We ran DFT (r2SCAN) on OTi3Zn (001) [Cmcm, orthorhombic] and found that its surface energy γ is 2.03 J/m2.
We ran r²SCAN+rVV10 on a neutral missing selenium atom in Hg2K4PoSe [I41/amd, tetragonal] and found that its M_tot(with vacancy) − M_tot(pristine) is 0.00 μ_B.